DFT results

We ran GGA-PBEsol on Ge4NdRh6 (space group P-6m2, No. 187) (at 16 gigapascals) and found that its D(E) averaged from about 0.4 eV below to about 0.4 eV above EF is 0.377 states/eV per atom.
We ran PET-OMat-S (machine-learned potential) on AuPd4 (space group Immm) and found that its bulk elastic modulus is 157 GPa.
When C2N2Te3 (space group Pnma, No. 62) ((100)-plane biaxial strain: +3.6%) is calculated with r2SCAN+D3(BJ), the effective mass of electrons is 0.62 m₀.
We ran r²SCAN on FrRbK2Cl4 (space group P2/m) and found that its volume per atom is 35.8 Å^3/atom.
When CaGe2O6Pb (space group Fm-3m, No. 225) is calculated with MACE-MPA-0 (machine-learned potential) (remark: without LO-TO splitting), the ω_max(Γ) is 721 1/cm.
When Al2CePt2 (space group P4/nmm, No. 129) is calculated with SevenNet-0 (machine-learned potential), the heat of formation is -1.09 eV atom⁻¹.
When In2Ga5As5Sb2 (space group R3m) is calculated with r²SCAN, the lattice constant a is 4.196 Å, the cell length c is 72.01 Å, the density ρ is 5.427 g/cm³ and the average nearest-neighbor distance is 2.514 Å.
When Ba2SrWO6 (space group C2/m) (+2.25% biaxial strain in the (010) plane) is calculated with PET-OMAD-S (machine-learned potential), the strain energy Es is 8.702 meV atom⁻¹ and the avg. in-plane stress (+ = tension) is 3.776 GPa.
We ran MACE-MPA-0 (machine-learned potential) on Fe3Nb2Pt3 (space group Pmmm, No. 47) and found that its volume per atom is 14.4 Å^3/atom.
When CuPt4U (space group F-43m, No. 216) is calculated with PET-OMat-S (machine-learned potential) (remark: without LO-TO splitting), the ω_max(Γ) is 267 1/cm.
When AuCl4Rb (space group P21/c, No. 14) is calculated with GGA-PBEsol, the density ρ is 3.917 g/cm³, the average nearest-neighbor distance is 2.459 Å, the lattice constant a is 9.042 Å, the b-axis length is 6.514 Å, the cell length c is 12.24 Å and the β angle of the conventional unit cell is 93.72 °. In experiments on AuCl4Rb (C2/c), the density is 4.02 g/cm³ (pycnometry).
When MoTe8Ti2Zr (space group P2/m, No. 10) is calculated with HSEsol, the highest spin moment of any atom is 2.208 μ_B.
We ran HSE06+BSE on MgSnF6 (space group Fm-3m) and found that its Eb^exc of the direct-exciton ground state is 2.637 eV, its photon energy of the first optically allowed exciton resonance is 5.582 eV and its refractive index at λ = 589 nm from the Bethe–Salpeter equation is 1.433.
We ran r²SCAN on Co2Fe5Ni (space group Cmm2, No. 35) and found that its D(E) averaged from about 0.2 eV below to about 0.2 eV above EF is 0.666 states/eV per atom, its spin polarization ratio near the Fermi energy is -60.50 % and its highest spin moment of any atom is 2.727 μ_B.
When Na2MgCdF6 (space group R3) is calculated with G0W0+BSE, the Eb^exc of the direct-exciton ground state is 1.612 eV, the photon energy of the first optically allowed exciton resonance is 6.390 eV and the refractive index at λ = 589 nm from the Bethe–Salpeter equation is 1.415.
We ran HSE on ordered Zr0.5Ti1.5Pt2InSb (space group C2, No. 5) and found that its theoretical bandgap is 1.25 eV.